{"compound": "CuZr4As(101) slab", "space_group": "P4/mcc", "system": "6.2 Å thick film", "method": "DFT-PBEsol", "surface energy per unit area [J/m2]": 1.84}
{"compound": "Sc6CN2(100) slab", "space_group": "C2/m", "system": "13.7 Å thick film", "method": "DFT (r2SCAN)", "surface energy per unit area [J/m2]": 1.28}
{"compound": "AuHfN(100) slab", "space_group": "Pmmn", "system": "9.2 Å thick film", "method": "r2SCAN+SOC", "surface energy per unit area [J/m2]": 1.72}
{"compound": "CaB2C2(100) slab", "space_group": "I4/mcm", "system": "5.3 Å thick film", "method": "GAM", "surface energy per unit area [J/m2]": 1.94}
{"compound": "Ti2Se(100) slab", "space_group": "C2/m", "system": "13.7 Å thick film", "method": "DFT-PBEsol", "surface energy per unit area [J/m2]": 1.06}
{"compound": "Mo5Ta3(100) slab", "space_group": "I4/mmm", "system": "6.7 Å thick film", "method": "SevenNet-0 (machine-learned potential)", "surface energy per unit area [J/m2]": 2.63}
{"compound": "Cu3NiSr2Si2(11-20) slab", "space_group": "P3m1", "system": "4.1 Å thick film", "method": "HSE03", "remark": "doubtful: it includes the strain energy of another functional's geometry", "surface energy per unit area [J/m2]": 1.01}
{"compound": "PtHfGe(001) slab", "space_group": "Pnma", "system": "11.5 Å thick film", "method": "WC", "remark": "doubtful: it includes the strain energy of another functional's geometry", "surface energy per unit area [J/m2]": 2.36}
{"compound": "PdRbCsS2(010) slab", "space_group": "Imm2", "system": "11.0 Å thick film", "method": "DFT (r2SCAN)", "surface energy per unit area [J/m2]": 0.52}
{"compound": "Ni2AgAl3", "space_group": "P3m1", "system": "(11-20) surface, 6.9 Å film", "method": "DFT (r2SCAN)", "surface energy per unit area [J/m2]": 1.41}
{"compound": "Zn5Ti2Si(100) slab", "space_group": "Pbam", "system": "10.9 Å thick film", "method": "DFT (r2SCAN)", "surface energy per unit area [J/m2]": 1.97}
{"compound": "RbMgAgTe2", "space_group": "I-4m2", "system": "(100) surface, 11.2 Å film", "method": "HISS+SOC", "remark": "doubtful: it includes the strain energy of another functional's geometry", "surface energy per unit area [J/m2]": 0.43}
{"compound": "BaSbAsO6", "space_group": "P312", "system": "(11-20) surface, 7.7 Å film", "method": "r2SCAN+rVV10", "remark": "doubtful: it includes the strain energy of another functional's geometry", "surface energy per unit area [J/m2]": 1.13}
{"compound": "CuRh3Fe2(10-10) slab", "space_group": "P-3m1", "system": "10.8 Å thick film", "method": "DFT-PBEsol", "remark": "doubtful: the cell's symmetry or starting geometry may have kept it from a lower structure", "surface energy per unit area [J/m2]": 2.55}
{"compound": "NiCu4", "space_group": "I4/mmm", "system": "(101) surface, 9.9 Å film", "method": "hybrid DFT (HSE06)", "remark": "doubtful: it includes the strain energy of another functional's geometry", "surface energy per unit area [J/m2]": 1.71}
{"compound": "YNi2Ge", "space_group": "P63/mmc", "system": "(10-10) surface, 10.5 Å film", "method": "DFT-PBEsol", "surface energy per unit area [J/m2]": 2.02}